First-principles data

Compound & Case & Functional & Remark & Lu segregation energy relative to the film centre, negative when favourable [eV per Lu] \\
\hline
substrate-free ZrO2 film 6 cation layers thick, cut parallel to the (-111) plane of the monoclinic P21/c crystal & bare slab, 2 Lu_Zr + 1 V_O per 44 Å² cell, Lu in the 2nd cation layer & r2SCAN on r2SCAN+rVV10 geometries & the same calculation in r2SCAN+rVV10 missed its lab check; includes a move of the O vacancy to the surface & -0.501 \\
freestanding HfO2 membrane with (100) faces and 6 cation layers, derived from the polar oIII polymorph (Pca2_1) & polar c direction, nothing adsorbed, each 51 Å² 1×2 cell with 1 O vacancy and 2 Lu in place of Hf, Lu in the top cation plane & r2SCAN+rVV10 & this method missed its lab check; the doped film is only metastable; the doped film is only metastable with the dopants in the middle; includes a rearrangement of a face with the dopants in the middle & -0.465 \\